Ge3IrLa (I4mm, no. 107), (100) surface plane, 4.5 Å film / revPBE / work function: 4.00 eV
quartz-type germanium(IV) oxide, (0001) surface plane, 7.6 Å film / PBE+D3(BJ) / electron affinity: 5.47 eV
Ge3Si3N8 (C2), Ga substituting for Si (site 2 of 2), 1 in 6 / PBE / theoretical widest gap near the Fermi level: 2.375 eV / theoretical gap between filled and empty levels: 0.000 eV
CsInI2 (P-3m1), (10-10) surface, 13.4 Å film / r2SCAN / electron affinity: 2.50 eV